Calculated properties

Compound  Case  Method  Quadrupole coupling eQVzz/h of ¹⁷O [MHz]  Net spin on the atom (in its Voronoi cell) [electrons]
monoclinic hafnia  point defect Os$_\text{Hf}$, charge +1, spin 3/2, about C1 symmetry, nucleus: O with 1 Os at 1.94 Å and 2 Hf at 2.11 Å, 1.94 Å from the atom with the most spin  r2SCAN on HSE06 geometries  -4.07  0.119